Computed values

the reaction SiI2OH* → SiI2* + OH* on Si-terminated hexagonal MoSi2(10-11) by rev-vdW-DF2 (remark: this method missed its lab check) → forward activation barrier from the adsorbed reactant 0.12 eV
IGZO (InGaZnO<sub>4</sub>) (space group P2/m, monoclinic), defect pair of an In vacancy and interstitial H (V<sub>In</sub>–H<sub>i</sub>), cation-ordered model, 6-fold O-coordinated In site, mean neighbour distance 2.19 Å, spin moment 1 μB at charge -1 and 0 μB at charge -2 by HSE06 (remark: such barriers missed their lab check, and real ones can be far lower) → ΔE<sub>b</sub> for electron capture, q = -1 (classical, from potential energy curves along the configuration coordinate) 0.06 eV
amorphous-phase Ta<sub>2</sub>O<sub>5</sub>, reaction Ta-O + H2S → Ta-SH + H-O of one molecule with one Ta-O bond, a single typical 1.87 Å bond between the attacked Ta (bound to 6 O) and the leaving O (bound to 2 Ta, bond angle 135°) by r2SCAN+rVV10 (remark: a learned potential made the glass; other bonds change too; the molecule splits at another bond first; the attacked bond doesn't fully break) → zero-point vibrational energy correction to the reaction energy (isolated molecule and bare glass as reactants) 0.21 eV
indium aluminum arsenide In<sub>3</sub>AlAs<sub>4</sub> (space group P-43m, cubic), substitutional Sr on the Al site (SrAl), ordered alloy by DD-RSH-CAM (remark: this method missed its lab check on levels) → PL FWHM (300 K, electron capture, initial charge 0) 0.19 eV
wurtzite aluminum nitride, defect pair of substitutional C on the N site and substitutional Ga on the Al site (CN–GaAl), charge 0, spin 1/2, about C1 symmetry, nucleus: C with 1 Ga at 1.93 Å and 3 Al at 1.94 to 2.04 Å, part of the defect and with the most spin by DD-PBE0 on HSE06 geometries → isotropic ¹³C hyperfine coupling constant 22.3 MHz, ¹³C anisotropic hyperfine parameter b (A∥ = a + 2b) 55.8 MHz, net unpaired spin inside the atomic Voronoi polyhedron 0.614 electrons
the reaction Al(CH3)3* → Al(CH3)2* + CH3* on Mo(110) precovered with 6.2 O per nm², 1.12 nm² cell by r2SCAN+rVV10//rev-vdW-DF2 (remark: the same calculation in rev-vdW-DF2 missed its lab check on clean surfaces' barriers; an adsorbed state may be short-lived) → forward activation barrier from the adsorbed reactant 0.06 eV
(NH<sub>2</sub> + H)/GaN(10-10) (1 NH<sub>2</sub> per top Ga site, 1 H per top N site), etch step *Ga + *NH2 + HCl(g) → *Ga-Cl + NH3(g) (HCl turning NH2 into NH3), simulation box with 0.99 nm² in-plane area by HSE06-D3(BJ)//r2SCAN+rVV10 → calculated electronic band gap of the thin slab prior to the step, with surface states included 3.57 eV, slab HOMO energy vs. vacuum before the reaction step -5.73 eV, E<sub>LUMO</sub> (slab, before reaction, vs. vacuum) -2.15 eV, calculated thin-slab E<sub>gap</sub> incl. surface states after reaction and desorption of any volatile product 3.58 eV, highest occupied energy level of the slab relative to vacuum after the reaction step and removal of any gaseous product -6.15 eV, E<sub>LUMO</sub> of the reacted slab (E<sub>vac</sub> = 0, any gas product removed) -2.57 eV
diamond cubic silicon, defect pair of substitutional Ga and substitutional Te (GaSi–TeSi), most stable configuration of each charge state by HSE06 → charge-state transition level (+1/0) referenced to the VBM 1.08 eV, dε(+1/0)/dP, referenced to the VBM -11 meV/GPa, pressure dependence of the (+1/0) level depth below E<sub>C</sub>, d(E<sub>C</sub> − E<sub>T</sub>)/dP -7 meV/GPa
(101) surface of α-cristobalite SiO<sub>2</sub> with 4.9 Q³ silanols per nm², reaction O-AlMe2* + AcOH → O-AlMe(OAc)* + CH4 (co-reactant's ligand exchange; following O-H* + AlMe3 → O-AlMe2* + CH4; the grafted Al is bonded to one O and one OH of the surface), simulation box cross-sectional area: 1.63 nm2 by r2SCAN+rVV10 (remark: includes a rearrangement of the surface) → zero-point energy correction to the adsorption energy before reaction 0.02 eV
amorphous In-Ga-Zn oxide (In:Ga:Zn = 5:1:3), O atom (bonded to 3 In and 1 Zn at 2.01 to 2.24 Å), defect-free, quenched sample 6 by HSE06 on r2SCAN geometries (remark: such values missed their lab check; a learned potential made the glass) → ¹⁷O quadrupole coupling constant (C_Q) -2.47 MHz
the reaction SiHN(CH3)2* → SiN(CH3)2* + H* on Ni/Si-terminated NiSi(010) (axes b < a < c) by rev-vdW-DF2 (remark: not checked against measurements) → reaction energy with each species adsorbed separately -0.02 eV
Si3H8 adsorbed on Co/Si-terminated CoSi(100) precovered with 1.9 (EtCp) per nm², 1.56 nm² cell by optB88-vdW//rev-vdW-DF2 (remark: the same calculation in rev-vdW-DF2 missed its lab check on clean surfaces; it may split as it lands; an adsorbate has partly split; an adsorbed state may be short-lived; the clean surface's cell may differ in width) → change in E<sub>ads</sub> with respect to the pristine surface (positive = less strongly bound) 0.51 eV